Computed values

1. Nb2Se in P4/nmm, #129: HSE06+D3(BJ) B_0 131 GPa
2. YWN3 in R3c, #161: PET-OMat-S (machine-learned potential) B_0 170 GPa
3. MgIrCuZn in Pmmm: SevenNet-l3i5 (machine-learned potential) (remark: doubtful: it relaxed to a cell whose proportions differ from the given one's by over 8%) B_0 138 GPa
4. MnNiSn4 in P4/mmm, #123: PET-OMat-S (machine-learned potential) (remark: not the ground state) B_0 47 GPa
5. TaRe2Ga in P4/mmm, #123: PET-OMat-S (machine-learned potential) B_0 244 GPa
6. Sr2AuSb in Fm-3m, #225: GGA-PBEsol B_0 43 GPa
7. HfBi in P2_13, #198: r²SCAN B_0 103 GPa
8. CaSbO3 in C2/m, #12: r²SCAN B_0 146 GPa
9. B19 Mg0.5Cd0.5: DFT-LDA B_0 66 GPa
10. SrO6Br2 in C2/c, #15, fixed BaO6Br2 cell: r²SCAN B_0 16 GPa
11. NaPbRhH6 in F-43m, #216: WC B_0 42 GPa
12. AuAg4In in Cmmm, #65: r²SCAN B_0 103 GPa
13. Ta3TiC2Si2 in P3m1: GGA-PBEsol B_0 218 GPa
14. CaAgZnSi2 in C2: SevenNet-l3i5 (machine-learned potential) B_0 72 GPa
15. ScAgCuAl in F-43m, #216: r²SCAN B_0 110 GPa
16. Ta4OsFe3 in P4/mmm, #123: GGA-PBEsol B_0 252 GPa
17. BaTlO3 in Pm-3m: MACE-MPA-0 (machine-learned potential) B_0 76 GPa
18. Fe5Al4Si in P4/mmm, #123: PET-OMat-S (machine-learned potential) B_0 176 GPa
19. LuGa2 in P6/mmm, #191: PET-MAD-S 1.6 (machine-learned potential) (remark: doubtful: it relaxed to a cell whose proportions differ from the given one's by over 8%) B_0 83 GPa
20. Ta3CoNi2Si3 in P3m1: MACE-MPA-0 (machine-learned potential) B_0 193 GPa
21. K3CuS2 in I4_1/amd, #141: PET-MAD-S 1.6 (machine-learned potential) B_0 20 GPa
22. Co3PdNi4 in C2/m, #12: SevenNet-0 (machine-learned potential) B_0 209 GPa
23. ordered Hf0.5Ti0.5S1.5Se0.5 in Pm, #6: rev-vdW-DF2 B_0 38 GPa
24. TaRh2 in Immm, #71: r²SCAN B_0 245 GPa
25. BaHfNb2O8 in P-3m1, #164: GGA-PBEsol B_0 67 GPa
26. Ni4Pd3In3 in P2/m: MACE-MPA-0 (machine-learned potential) B_0 107 GPa
27. ordered ZrI2.5Br0.5 in Amm2, #38: PET-OMat-S+D3(BJ) (machine-learned potential) B_0 15 GPa
28. UNi2Si2 in P4/nmm: MACE-MPA-0 (machine-learned potential) (remark: not the ground state) B_0 140 GPa
29. Cd2HgS2Te in Imm2: GGA-PBEsol B_0 53 GPa
30. Hf4Pt3Au in Pm: GGA-PBEsol B_0 184 GPa
31. Zr5Ta in P-62m, #189: EAM (force field) B_0 103 GPa
32. Sn2PbS3 in I4/mmm, #139, fixed Sn2HgS3 cell: rVV10 B_0 73 GPa